tetragonal Be₂CaPAs (I4mm, #107) by HSE06 -> calculated energy band gap 1.3 eV
Mg2Zn3Te5 (I-4m2) by r²SCAN+D4 -> calculated energy band gap 2.1 eV
tetragonal Zn₂Pd₂Ca (I4/mmm, #139) by HSE12s -> calculated energy band gap 0.0 eV
Pt3Ge2 (P-3m1), on the lattice of Rh3Ge2 by r²SCAN -> calculated energy band gap 0.0 eV
15R-ZnS, -1.5% uniaxial strain along [1-100] by HSE06 -> calculated energy band gap 3.4 eV [experiment: unstrained ZnS (phase not stated): band gap 3.54 eV (298 K)]
trigonal Na₂KCsTe₂ (P-3m1, #164) by GGA-PBEsol -> calculated energy band gap 1.9 eV
monoclinic In₃SiCN₃ (Pm, #6), on the lattice of Ga3SiCN3 by HSE06 -> calculated energy band gap 3.0 eV
orthorhombic CuPtY₂ (Amm2, #38), on the lattice of La2PtCu by HSE06 -> calculated energy band gap 0.0 eV